DFT results

With HSE06, we obtain for FeIr$_{2}$Pt (space group I-4m2) a density of states within about 0.2 eV of the Fermi level of 0.394 states/eV per atom, a spin polarisation near the Fermi level of -4.86 % and a largest spin moment on one atom of 3.604 μB.
Calculations on a neutral Te-on-Mo antisite (site 1 of 4) in Mo4S4Se3Te (space group Cm) (24-atom cell) with PBEsol0 (remark: doubtful) yield a calculated widest gap near the Fermi level of 1.050 eV and a calculated gap between filled and empty levels of 1.050 eV.